Calculated properties

crystal; system; functional; remark; In 3d core-level binding energy shift relative to the In average in the defect-free film [eV]
a-InGaZnO4 (cooling rate 3 K/ps); "In atom (with a share of the trapped electrons; neighbours O at 2.06, 2.21, 2.41 and 2.42 Å; nearest metal In at 2.85 Å; 2.13 Å from the defect) at an O vacancy holding one H (charge -1; as H on metal; the missing O was bonded to 2 In, 1 Ga and 1 Zn; nearest metals In at 1.3 Å, In at 2.1 Å, Ga at 2.3 Å, Zn at 2.7 Å and Ga at 3.4 Å)"; r²SCAN ΔSCF; "not checked against measurements; a learned potential made the glass; metals trap two of the electrons, and in HSE06 such forms are almost never as stable as charge +1; without the cell's charged background, about 0.2 eV higher per unit of positive charge"; -0.30